First-principles data

optB88-vdW predicts that layered lithium niobite has a computed energy gap of 1.72 eV.
DFT-PBE gives Pt2VSe4Te2 (#164) (4 GPa) an average DOS within approximately ±0.2 eV of the Fermi level of 0.467 states/eV per atom, a spin polarization near the Fermi level of 66.12 % and a largest atomic spin magnetic moment of 2.056 μB.
Experimentally, unstrained SiC (2H, P63mc) has a band gap of 3.2 eV. GW (G0W0@LDA) predicts that wurtzite silicon carbide (-3% axial strain in the [1-100] direction) has a computed energy gap of 2.91 eV.
DFT-PBE gives ScGaO3 (#161) (-0.8% axial strain in the [11-20] direction) an energy relative to the unstrained structure of 0.489 meV/atom and an applied uniaxial stress (σ > 0 for tension) of -1.634 GPa.
DFT-PBEsol gives Co6MoSi6 (P6/mmm) an enthalpy of formation of -0.57 eV per atom.
DFT-PBEsol gives Cd2AsBr (#156) ((0001) in-plane biaxial strain of +1%) a mean atomic volume of 30.8 Å³ per atom.
DFT-HSE06 predicts that In2PAs (#115) has a computed energy gap of 0.96 eV.
PBE+D3(BJ) gives WMo3S8 (Pmm2) (-1% biaxial strain in the (010) plane) a mh* (harmonic average over directions) of 0.752 m₀, an energy relative to the unstrained structure of 3.488 meV/atom and a mean biaxial stress (tension positive) of -3.021 GPa.
DFT-r2SCAN predicts that calcium chromite (CaCr2O4) (#227) (ferromagnetic configuration) has a computed energy gap of 2.12 eV.
r2SCAN+rVV10 predicts that HfSnS4 (P2/m) has a mean atomic volume of 22.8 Å³ per atom.
DFT-PBEsol gives MnCo3Fe4 (#229) a crystal density of 8.589 g/cm3, a mean nearest-neighbor separation of 2.427 Å, a lattice parameter a of 5.604 Å and a mean distance between the manganese site and the 8 closest atoms of 2.427 Å.
DFT-PBE gives SnSiO4 (I41/amd) an enthalpy of formation of -2.00 eV per atom.